{"formula": "Bi2In2Te3S3", "sg": "Pm, no. 6", "xc": "SevenNet-l3i5+D3(BJ) (machine-learned potential)", "remark": "doubtful", "energy of mixing from BiInS3 and BiInTe3 in the R3m structure [meV/atom]": 26.65}
{"formula": "BiInTeS2", "sg": "Pm", "xc": "r²SCAN+D3(BJ)", "energy of mixing from BiInS3 and BiInTe3 in the R3m structure [meV/atom]": 46.10}